First-principles data

Within detailed balance with unit sticking on rev-vdW-DF2, Al(C₂H₅)I₂ adsorbate on Al/Cu-terminated θ-phase CuAl₂(101) (remark: this method missed its lab check on binding energies; some starts fell apart, so it may be short-lived) is found to have a log10 k_des (s⁻¹) at 200 °C of -1.4, a log10 k_des (s⁻¹) at 300 °C of 1.8 and a log10 k_des (s⁻¹) at 400 °C of 4.1. Within detailed balance with unit sticking on optB88-vdW//rev-vdW-DF2, CH₃C(O)CHCCH₂ adsorbed on Al/Cu-terminated η2-CuAl (001) (b < c < a axis convention) (remark: the same calculation in rev-vdW-DF2 missed its lab check on binding energies) is found to have a log10 k_des (s⁻¹) at 200 °C of -16.6, a log10 k_des (s⁻¹) at 300 °C of -10.3 and a log10 k_des (s⁻¹) at 400 °C of -6.0. Within detailed balance with unit sticking on RPBE//rev-vdW-DF2, the C5H6 adsorbate on the aluminum-terminated Ni₂Al₃ (101̄1) surface (remark: the same calculation in rev-vdW-DF2 missed its lab check on binding energies) is found to have a log10 k_des (s⁻¹) at 200 °C of 7.6, a log10 k_des (s⁻¹) at 300 °C of 9.4 and a log10 k_des (s⁻¹) at 400 °C of 10.6.